Simulation summary

compound & space group & case & theory & remark & result \\
\hline
Sr₂AgO₆I & Fm-3m & in the Ba₂AgO₆I lattice & PBEsol & doubtful & elastic constant C11 117.0 GPa; elastic constant C12 61.43 GPa; elastic constant C44 -16.46 GPa \\
potassium thioantimonate & I-43m & - & PBE+D4 & - & elastic constant C11 42.18 GPa; elastic constant C12 6.01 GPa; elastic constant C44 -1.04 GPa \\
CdGeTi₂O₆ & R3 & - & SevenNet-l3i5 (machine-learned potential) & - & elastic constant C11 178.6 GPa; elastic constant C12 93.64 GPa; elastic constant C13 46.38 GPa; elastic constant C33 75.70 GPa; elastic constant C44 -3.46 GPa \\
PdSiAs & F-43m & - & MACE-MPA-0 (machine-learned potential) & - & elastic constant C11 117.7 GPa; elastic constant C12 89.05 GPa; elastic constant C44 -4.17 GPa \\
bcc titanium & - & - & MACE-MPA-0 (machine-learned potential) & doubtful: the cell is unstable against strain in DFT & elastic constant C11 71.17 GPa; elastic constant C12 94.94 GPa; elastic constant C44 31.87 GPa \\
HfGe₅N₈ & I-4 & - & PET-OMat-S (machine-learned potential) & - & elastic constant C11 185.2 GPa; elastic constant C12 189.5 GPa; elastic constant C13 133.7 GPa; elastic constant C33 199.2 GPa; elastic constant C44 94.74 GPa \\
BeSc₂P₂Te & P-6m2 & - & PET-OMat-S (machine-learned potential) & doubtful: the cell is unstable against strain in DFT & elastic constant C11 81.37 GPa; elastic constant C12 37.17 GPa; elastic constant C13 46.70 GPa; elastic constant C33 123.4 GPa; elastic constant C44 -5.12 GPa \\
NiAgIn & P3m1 & - & SevenNet-0 (machine-learned potential) & - & elastic constant C11 118.6 GPa; elastic constant C12 97.66 GPa; elastic constant C13 76.46 GPa; elastic constant C33 125.3 GPa; elastic constant C44 7.21 GPa \\
MgZnRh4O8 & F-43m & - & SevenNet-0+D3(BJ) (machine-learned potential) & - & elastic constant C11 153.6 GPa; elastic constant C12 157.6 GPa; elastic constant C44 30.56 GPa \\
ZrSi₇C₈ & P3m1 & - & PET-OMAD-S (machine-learned potential) & - & elastic constant C11 394.2 GPa; elastic constant C12 119.7 GPa; elastic constant C13 67.83 GPa; elastic constant C33 466.1 GPa; elastic constant C44 -1130 GPa \\
Cs2ZrF4I2 & P4/mmm & - & PET-MAD-S 1.6 (machine-learned potential) & - & elastic constant C11 54.45 GPa; elastic constant C12 26.80 GPa; elastic constant C13 8.82 GPa; elastic constant C33 25.58 GPa; elastic constant C44 11.21 GPa \\
ordered NaTa₀.₅Nb₀.₅O₃ & R-3 & - & PBEsol & doubtful: the cell is unstable against strain in DFT & elastic constant C11 252.5 GPa; elastic constant C12 78.69 GPa; elastic constant C13 84.03 GPa; elastic constant C33 253.9 GPa; elastic constant C44 -13.24 GPa \\